tetragonal Sn4InMg5 [#123] | r2SCAN | volume per atom 23.6 A^3/atom
orthorhombic GeAsTe [#52] | r²SCAN+rVV10 | number of 4s electrons per germanium atom in filled states 1.4 | occupied Ge 4s band center relative to the valence band maximum -8.97 eV | number of 4p electrons per germanium atom in filled states 2.5 | number of 4s electrons per arsenic atom in filled states 1.7 | occupied As 4s band center relative to the valence band maximum -10.25 eV | number of 4p electrons per arsenic atom in filled states 3.3
monoclinic Mn2VAs4 [#12] | r2SCAN | calculated E_gap 0.00 eV
orthorhombic URhKSe3 [#63] | r²SCAN+rVV10 | volume per atom 24.9 A^3/atom